Compound & Space group & Functional & Magnetization M [μ_B/atom] \\
\hline
EuBiW2O9 & Pnma & revPBE+D3 & 0.46 \\